GGA-PBEsol run on CaO5V2 (P21/m, monoclinic), point defect Ba_{Ca}, 1 in 4 (remark: doubtful: it relaxed to a cell whose proportions differ from the given one's by over 8%) finished: energy of substitution = 0.34 eV